SrHI (P4/nmm, tetragonal), sheet, 1 layer by r²SCAN+D3(BJ)-ATM → electron affinity 2.33 eV
CoCuSn₄ (P4/mmm, tetragonal), (101) surface plane, 7.2 Å film by HSE12s (remark: doubtful: the cells may be in different spin or electronic states, so their differences needn't come from the stated change) → work function φ 4.55 eV
CoAu₂CuSn₄ (P3m1, trigonal) by PET-OMat-S (machine-learned potential) → elastic tensor component C44 34.47 GPa, polycrystalline Poisson's ratio ν (Hill average) 0.366, longitudinal sound velocity v_l (polycrystalline) 3.412 km s⁻¹, polycrystalline transverse sound velocity 1.569 km s⁻¹, Debye temperature from elastic wave velocities 191.6 K
SrYNi₂Ge₄ (C2, monoclinic) by PBEsol+DMFT → largest local d moment surviving at long times in the paramagnet 0.056 Bohr magnetons, maximum equal-time d-shell moment 0.985 Bohr magnetons